First-principles data

| Compound | Symmetry | Theory | V/N [A^3/atom] |
|---|---|---|---|
| EuHfP2 | R-3m | DFT-r2SCAN | 21.4 |